Calculated properties

formula  space group  theory  average volume per atom [A^3/atom]
Cu₄TlSe₃  P4/mmm  DFT-r2SCAN  19.4